Task: estimate the TASK on r²SCAN geometries result for BP (F-43m) with S on 3.12% of the P sites (1.3×10²¹ cm⁻³) (periodic array of neutral dopants, at the undoped r2SCAN lattice, no spin-orbit coupling) (remark: not checked against measurements).
Answer: Fermi level above the conduction band edge (undoped host with as many electrons in rigid bands) 0.318 eV and density of states at the Fermi level (undoped host with as many electrons in rigid bands) 6.4e+21 per eV per cm³

Task: estimate the harmonic transition-state theory on rev-vdW-DF2 result for the reaction SiH3CH3* → SiH2CH3* + H* on Ni-terminated δ-Ni2Si(100) (axes b < a < c) precovered with 2.9 PF3 per nm² (1.05 nm² cell) (remark: this method missed its lab check on clean surfaces' barriers; the layer rearranges into a higher form than its reference, and a lower one may exist).
Answer: log10 of the backward rate constant in s⁻¹ (300 °C, per site at unit coverages) 7.0 and log10 of the reaction probability per collision from the gas (300 °C, if the layer doesn't block it) 0.0

Task: estimate the r²SCAN result for aluminum at the coincidence-lattice interface between the (001) faces of W and TiN (substituting on the most open W site, one solute atom per 0.80 nm², matched at 8:9 surface cells, rotated by 45°, TiN strained by -0.2% and -0.2%) (remark: not checked against measurements; an idealized interface, with no sites tried inside the TiN).
Answer: segregation energy from a substitutional site in bulk W (negative if bound) 0.10 eV

Task: estimate the r²SCAN result for a complex of an interstitial hydrogen atom and a missing oxygen atom in C-type yttrium(III) oxide (charge -1, C1 symmetry, local vibrational mode: the 3rd highest of 3).
Answer: isotope shift of the harmonic wavenumber (D in place of the defect's H) -279.5 cm-1 and harmonic H/D wavenumber ratio (D in place of the defect's H) 1.377

Task: estimate the r²SCAN ΔSCF on r²SCAN+rVV10 geometries result for a surface Al atom (bonded to 3 N; 2.1 Å below the adsorbate-free surface's top heavy atom) beside reacted InMe3 (split into C2H6In (on Al and F) and CH3 (on Al)) on AlN(0001), with three F for every four top Al atoms (coverage 1.00 per nm²) (remark: its lab check passed, but had no case like this; the slab has an unscreened polarization field; the slab's own field lowers the top's lines by roughly 0.55 eV against the substrate's; other products may be lower).
Answer: core-level Al 2p3/2 binding-energy shift (relative to the substrate's own line) 0.62 eV and initial-state part of the Al 2p3/2 shift (relative to the substrate's own line) 0.44 eV

Task: estimate the ωB97M-V/SMD//B3LYP-D4 result for aqueous SiF-O at a corner of the prism Si6O9, on the edge between its two triangles, whose other corners bear H (before any attack on the bond shown by the dash).
Answer: Si-O Wiberg bond order (bond to the leaving group) 0.73, intrinsic atomic orbital charge on the central Si 2.02 e, intrinsic atomic orbital charge on the leaving O -1.01 e, HOMO energy -12.079 eV and LUMO energy (may be a diffuse state) 0.802 eV

Q: What does r²SCAN give for a Zn atom (bonded to 4 O; 3.62 Å from the defect) at an O vacancy holding two H (charge +2; as one H on metal and a hydroxyl; the missing O was bonded to 4 Zn; nearest metals Zn at 1.9 Å, Zn at 1.9 Å, Zn at 2.3 Å, Zn at 2.9 Å and Zn at 3.1 Å) in amorphous Ga-Zn oxide (Ga:Zn = 1:5) (remark: not checked against measurements; a learned potential made the glass; without the cell's charged background, about 0.2 eV higher per unit of positive charge; with the core hole its sign may differ)?
A: The initial-state Zn 1s binding-energy shift (relative to its element's mean in the defect-free film) is -0.02 eV and the initial-state Zn 1s binding-energy shift (relative to the same atom without the defect) is -0.05 eV.

Task: estimate the HSE06 ΔSCF on r²SCAN+rVV10 geometries result for a surface O atom (bonded to 2 H and 3 Mg; donating 2 H bonds to O; 0.3 Å above the adsorbate-free surface's top heavy atom) beside reacted acetylacetone (enol) (split into C5H7O2 (with no bond to the surface) and H (on O)) on MgO with a hydroxylated (111) face carrying bridging OH at an areal density of 13.1 nm⁻² (coverage 1.09 per nm²) (remark: other products may be lower).
Answer: core-level O 1s binding energy (from the vacuum level of the adsorbate-free surface, calibrated to one measured line) 535.67 eV and core-level O 1s binding-energy shift (relative to the substrate's own line) 3.58 eV

Task: estimate the r²SCAN result for an O atom (bonded to 2 In and 2 Zn; 2.94 Å from the defect) at an O vacancy holding two H (charge +2; as one H on metal and a hydroxyl; the missing O was bonded to 3 In; nearest metals In at 1.9 Å, In at 2.3 Å, In at 2.7 Å, Zn at 3.3 Å and Zn at 3.4 Å) in amorphous In-Zn oxide (In:Zn = 1:1) (remark: not checked against measurements; a learned potential made the glass; includes a lasting rearrangement of the glass; without the cell's charged background, about 0.2 eV higher per unit of positive charge; with the core hole its sign may differ).
Answer: initial-state O 1s binding-energy shift (relative to its element's mean in the defect-free film) 0.08 eV and initial-state O 1s binding-energy shift (relative to the same atom without the defect) 0.01 eV

Task: estimate the r²SCAN+rVV10 result for polar orthorhombic (Pca21) HfO2 with La on 6.25% of the cation sites and compensating vacancies on 1.56% of the O sites (clamped to the polar phase's (001) plane at -3% biaxial strain, in its own lowest orientation, one quasi-random Hf30La2O63 cell) (remark: not checked against measurements).
Answer: shortest edge of the pseudocubic cell 4.892 Å, middle edge of the pseudocubic cell 5.106 Å and longest edge of the pseudocubic cell 5.322 Å

Task: estimate the HISS result for a complex of substitutional carbon on the oxygen site and substitutional arsenic on the silicon site in α-quartz silicon dioxide (net spin 0 μB at charge +1 and 1 μB at charge 0) (remark: it has rearranged away from the named sites; the same atoms are lower as another defect; this method missed its lab check).
Answer: transition level above valence band (+1/0) 3.58 eV and transition level below conduction band (+1/0) 5.39 eV

Task: estimate the one-shot HSE06 on r²SCAN+rVV10 orbitals and geometries result for a t-ZrO2 (101) slab in vacuum (P42/nmc, 5 cation layers) (indexed on a 3.6 × 3.6 × 5.2 Å cell, with 4 × (O replaced by NH) on each face per 45 Å² cell) (remark: not checked against measurements; sensitive to the arrangement of H; the k-mesh can miss a band edge).
Answer: electron affinity (from the bulk band edge, face with the higher vacuum level) 0.92 eV and electron affinity (from the bulk band edge, face with the lower vacuum level) 0.85 eV

Q: What does r²SCAN on r²SCAN+rVV10 geometries give for a C atom (in C2H6N; bonded to 3 H and N; one of 4 alike) of the adsorbed product of the step Ti(NMe2)3* → Ti(NMe2)2* + NMe2* (earlier: Ti(NMe2)4 dissociates at its bond to NMe2) on bare Ir(111) surface (coverage 0.98 per nm²) (remark: the product may have lower forms)?
A: The Bader charge of C (ground state) is 0.37 e, the Bader charge of C (with the core hole, counting its charge) is -0.76 e, the adsorbate's gain of Bader electrons with the core hole (which overstates the charge transfer) is 0.67 and the range of the initial-state C 1s shifts over the like atoms (highest less lowest) is 0.34 eV.

Q: What does r²SCAN+rVV10 give for the polar orthorhombic Pca21 phase of Hf0.5Zr0.5O2 with selenium on 6.25% of the anion sites (stress-free, one quasi-random Hf16Zr16O60Se4 cell, uniform polarization reversal with oxygen crossing the cation planes, through Pbcm)?
A: The volume per cation site (at the transition state) is 34.73 Å³ and the computed band gap (at the transition state) is 2.14 eV.

Q: What does HSE06 on r²SCAN geometries give for an O atom (bonded to 3 Ga; 2.53 Å from the defect) at an O vacancy holding two H (charge 0; as two H on metals; the missing O was bonded to 3 Ga; nearest metals Ga at 1.9 Å, Ga at 1.9 Å, Ga at 2.1 Å, Ga at 3.1 Å and Ga at 3.6 Å) in amorphous In-Ga oxide (In:Ga = 1:5) (remark: such values missed their lab check; a learned potential made the glass)?
A: The quadrupole coupling C_Q of ¹⁷O is 5.27 MHz.

Q: What does rev-vdW-DF2 give for SiH3Cl adsorbed on the Cp-precovered, Co/Si-terminated CoSi(100) surface (1.9 Cp/nm²) (1.56 nm² cell) (remark: this method missed its lab check on clean surfaces; it may split as it lands)?
A: The adsorption energy (negative if bound) is -1.69 eV.